Calculated properties

| Crystal | Symmetry | Method | Energy of formation [eV/atom] |
|---|---|---|---|
| MgMnInCl5 | C2/c | r²SCAN+U+rVV10 | -1.6 |